First-principles data

zirconium interfacial diffusion at the coincidence-lattice interface of Rh(111) against O-terminated SiO<sub>2</sub> α-quartz (0001), commensurate 13:4 interface supercell, rotated 13.9°, SiO<sub>2</sub> strained -1.5%/-1.5%; DFT (PBEsol) (remark: the same calculation in r2SCAN missed its lab check; an idealized interface; metastable, as the host can rebuild around the defect); substitutional zirconium–rhodium vacancy pair energy relative to the most stable zirconium state there: 1.51 eV; energy of interstitial or interstitialcy Zr above the most favourable Zr configuration there: 1.32 eV